crystal	system	functional	remark	result
vacuum-separated HfO2 (001) slab containing 6 cation layers and constructed from the monoclinic structure (space group P21/c)	2×1 lateral cell (53 Å²), no adsorbates, 2 substitutional Lu at Hf sites and 1 V_O, dopants in the subsurface cation layer	LDA on r2SCAN+rVV10 geometries	not checked against measurements; includes a move of the O vacancy to the surface	solution energy of lutetium for host + bixbyite Lu2O3 → Lu-doped host + monoclinic HfO2 0.181 eV per Lu; doping-induced change in the vacuum level difference (dopant-side surface minus opposite surface) -0.99 eV
vacuum-separated Hf0.5Zr0.5O2 (001) slab containing 6 cation layers and constructed from the monoclinic structure (space group P21/c)	Hf–Zr plane-alternated film, 2×1 periodicity, bare, 2 Lu_Hf and 1 V_O per cell of area 53 Å², dopants in the second cation layer on the lower-vacuum-level side of the undoped film	r2SCAN on r2SCAN+rVV10 geometries	not checked against measurements	solution energy of lutetium for host + bixbyite Lu2O3 → Lu-doped host + monoclinic HfO2 0.496 eV per Lu; change in vacuum level difference upon doping (initially higher-E_vac face minus initially lower-E_vac face) -0.61 eV